bare Cu(111) surface, O atom (bonded to C; one of 2 alike) of intact adsorbed RuCpEt(CO)2, areal coverage of 1.14 per square nanometer | r²SCAN+rVV10 | bond length O-C 1.18 Å | height above the adsorbate-free surface's top heavy atom 2.6 Å